DFT results

free-standing (001) slab of polar orthorhombic (Pca21) ZrO2 with 2 cation layers, polar axis c, in-plane lattice relaxed, with areas as cut, bare, faces named by its polarization as cut by r²SCAN+rVV10 (remark: not checked against measurements; the film left that phase as it relaxed, and what it became depends on the search) => mean d(M–O_2c) at the P⁻ surface 1.96 angstrom, average net Bader charge of O with 2 cation neighbors at the P− surface -1.23 e, mean d(M–O_4c) at the P⁻ surface 2.23 angstrom, average net Bader charge of O with 4 cation neighbors at the P− surface -1.38 e
self-supporting (011)-cut sheet of orthorhombic HfO2 (polar space group Pmn2_1, No. 31) made up of 5 layers of cations, indexed on a 3.4 × 5.1 × 3.8 Å cell, at +1.5% biaxial strain, bare by r²SCAN+rVV10 (remark: not checked against measurements) => mean d(M–O_2c) at the P⁻ surface 2.03 angstrom, average net Bader charge of O with 2 cation neighbors at the P− surface -1.30 e, mean d(M–O_3c) at the P⁻ surface 2.18 angstrom, average net Bader charge of O with 3 cation neighbors at the P− surface -1.34 e, mean d(M–O_4c) at the P⁻ surface 2.20 angstrom, average net Bader charge of O with 4 cation neighbors at the P− surface -1.33 e
a free-standing (010) film of 5 cation layers cut from non-polar orthorhombic (Pbcn) Hf0.5Zr0.5O2, indexed on a 4.9 × 5.7 × 5.2 Å cell, Hf and Zr in alternate planes, bare by r²SCAN+rVV10 (remark: not checked against measurements) => average M–O_2c bond length at the higher-vacuum-level surface 2.02 angstrom, Bader charge averaged over O atoms bound to 2 cations on the face of higher vacuum level -1.28 e, average M–O_3c bond length at the higher-vacuum-level surface 2.09 angstrom, Bader charge averaged over O atoms bound to 3 cations on the face of higher vacuum level -1.32 e